Simulation summary

## orthorhombic Zr₃P (110) surface (No. 62)
r2SCAN meta-GGA results
work function φ: 3.76 eV